DFT results

PdTiO4 (2 1 3) (space group I-4m2, No. 119); DFT (r2SCAN); γ_surf 1.09 J/m^2